According to r2SCAN on r2SCAN+rVV10 geometries, a C atom (in C6H14N; bonded to 3 H and C; one of 4 alike) of the adsorbed product of the step SiH3(NiPr2) → SiH3* + NiPr2* on bare TiN(100) surface (adsorption density 0.86 nm⁻²) (remark: the product may have lower forms; the hole is probably overscreened in this small cell) has a Q_Bader of C (final state, incl. core-hole charge) of -1.10 e and a number of electrons gained by the adsorbate on core-hole formation from Bader analysis, which overestimates the charge transfer of 0.48.